Computed values

free-standing Hf0.5Zr0.5O2 slab (parent phase: antipolar orthorhombic Pbca, orientation: (100), cation layers: 6), hkl relative to a 10.0 Å × 5.2 Å × 5.1 Å cell, alternating Hf and Zr cation planes, each surface covered with 1 NH3 per 27 Å² cell by HSE06 on r2SCAN+rVV10 geometries (remark: this method missed its lab check; sensitive to the arrangement of H; the k-mesh can miss a band edge) → IE from the bulk valence band edge (two-face mean) 6.50 eV